First-principles data

crystal, symmetry, system, method, result
GeLaPRu2, I4mm, (001) in-plane biaxial strain of -1%, GGA-PBEsol, lowest optical phonon frequency at Γ (imaginary shown as negative) 118.9 cm-1
CdH5Rb3, I4/mcm, -, r²SCAN, static dielectric constant ε0 8